At the HSE06 ΔSCF on r2SCAN geometries level, an O atom (of a hydroxyl; neighbours Ga at 1.90 Å (which has 4 O), Ga at 1.97 Å (5 O); H at 0.971 Å; 0.97 Å from the defect) at interstitial H (charge +1; as a hydroxyl; nearest metals Ga at 2.4 Å, Ga at 2.4 Å, Zn at 2.4 Å, Ga at 2.7 Å and Zn at 2.8 Å) in a-InGaZnO (In:Ga:Zn = 1:2:1) (remark: a learned potential made the glass; without the cell's charged background, about 0.2 eV higher per unit of positive charge) shows an O 1s chemical shift in binding energy, referenced to the average of all O sites in the defect-free film of 2.02 eV.